Calculated properties

Crystal, Space group, System, Method, Remark, γ_surf [J/m^2]
Hf3GeB4(0001) surface, P-6m2, -, r²SCAN, -, 2.4
MgTaAs2(10-12) surface, P63/mmc, -, r²SCAN, -, 1.1
BeZn2Si3As6(010) surface, Pna21, -, r²SCAN, -, 0.7
TiVP4, Cm, (40-1) surface, r²SCAN, -, 1.3
Ag3Au6Zn, P21/m, (001) surface, r²SCAN, -, 1.0
HfTa2Fe2CuInSb2(011) surface, Imm2, without spin polarization, r²SCAN, may be polar, 2.1
Y6Pt7Cu(02-21) surface, R-3, -, r²SCAN, -, 1.3
FeCoB8(110) surface, P-4m2, -, r²SCAN, -, 0.7
Nb6Ni16Ge3As4(11-20) surface, R-3m, without spin polarization, r²SCAN, -, 1.8
TbNiSiH2(10-12) surface, P63/mmc, "another termination, nonmagnetic calculation", r²SCAN, -, 1.5
beta-BaB2O4(10-14) surface, -, -, r2SCAN+rVV10, -, 0.6
Fe4CoGa2(0001) surface, R-3m, -, r²SCAN, -, 1.6
Mg2Ni3Pt, R-3m, (01-15) surface, r²SCAN, -, 1.8
Hf2WSi2(221) surface, P4/mbm, -, r²SCAN, -, 2.4
RbTiO3(110) surface, C2/m, -, r²SCAN, -, 0.5
HfZrFe4Si2(001) surface, P4/mmm, without spin polarization, r²SCAN, may be polar, 2.8
Pb6La2HfSn2Te13(1-30) surface, P-1, -, r2SCAN+rVV10, -, 0.3
MgCu3, R3m, (01-12) surface, r²SCAN, -, 1.4
Ti6Ru7Be(40-41) surface, R-3, -, r²SCAN, -, 2.9
Tb5Ag2Sb, Pna21, (101) surface, r2SCAN+rVV10, -, 1.3
La6Cu5Sb8(001) surface, I-4, -, PBEsol, -, 0.9
NiIrGe2(101) surface, Pmn21, without spin polarization, r2SCAN+rVV10, -, 1.8
Y8AgIn7O24(1-10) surface, P-1, -, r²SCAN, -, 1.1
LiAlW2N4(100) surface, Pnnm, -, r²SCAN, may be polar, 3.6
Zn3TaN4, Pmn21, (010) surface, r²SCAN, -, 0.9
Zr8C5O4(001) surface, Immm, -, r²SCAN, -, 1.4
Gd2Ru2O7, Fd-3m, (211) surface, r²SCAN, may be polar, 1.7
DyPaO4(110) surface, Fd-3m, -, r²SCAN, -, 1.3
Nb15VMn15Si(10-17) surface, R3m, without spin polarization, r²SCAN, -, 2.9
Pt4ZnGa4Si3, P-42m, (101) surface, r²SCAN, -, 1.2
La3NiBi(201) surface, Pnma, -, r²SCAN, -, 0.8
RbAg2NbS4(001) surface, I222, -, r2SCAN+rVV10, -, 0.3